First-principles data

Compound & Space group & System & Functional & Remark & Result \\
\hline
Ir3Cu & C2/m & neutral iridium monovacancy (next to 3 Cu and 9 Ir), 36 atoms/cell & r2SCAN meta-GGA & - & density of states within about 0.4 eV of the Fermi level 0.920 states/eV per atom \\
PdAu3Cu2In3 & P-62m & neutral Cu interstitial, 27-atom cell & HSE06 hybrid DFT & - & density of states within about 0.4 eV of the Fermi level 0.267 states/eV per atom \\
Ca2Ag5Zn5 & Pmmm & - & r2SCAN meta-GGA & - & density of states within about 0.4 eV of the Fermi level 0.412 states/eV per atom \\
Ti5Mo3 & Pmm2 & neutral boron at an interstitial site, 32 atoms/cell & r2SCAN meta-GGA & - & density of states within about 0.4 eV of the Fermi level 1.224 states/eV per atom \\
Cu6InGa & P-6m2 & neutral copper monovacancy (site 1 of 2), 24 atoms/cell & BEEF-vdW & - & density of states within about 0.4 eV of the Fermi level 0.321 states/eV per atom \\
Ba2AuGa3Ge4 & P-4m2 & neutral gallium monovacancy (4-fold site), 30 atoms/cell & r²SCAN+SOC & - & density of states within about 0.4 eV of the Fermi level 0.321 states/eV per atom \\
LaPt2Al3 & P6/mmm & neutral platinum antisite on the aluminum site, 36 atoms/cell & r2SCAN meta-GGA & - & density of states within about 0.4 eV of the Fermi level 0.505 states/eV per atom \\
In5Sn2Bi4 & P2/m & neutral indium monovacancy (site 2 of 3), 33 atoms/cell & HSE06 hybrid DFT & doubtful & density of states within about 0.4 eV of the Fermi level 0.418 states/eV per atom \\
C14 TaCo2 & P6_3/mmc & - & r2SCAN meta-GGA & - & density of states within about 0.4 eV of the Fermi level 1.237 states/eV per atom; spin polarisation near the Fermi level -15.69 %; largest spin moment on one atom 1.688 μB \\
Rb2NbF6 & P-3m1 & oxygen at the fluorine position, substituted fraction x = 1/18 & SG4 & doubtful: the cells may differ in a second way, such as a distortion that only some of them made, so their differences needn't come from the stated change & density of states within about 0.4 eV of the Fermi level 0.081 states/eV per atom \\
In4SiGeS2Te4 & Amm2 & - & DFT (PBEsol) & - & density of states within about 0.4 eV of the Fermi level 0.398 states/eV per atom \\
W3Mo5 & Pmm2 & niobium at the molybdenum position (site 3 of 5), substituted fraction x = 1/20 & SOGGA & - & density of states within about 0.4 eV of the Fermi level 0.555 states/eV per atom \\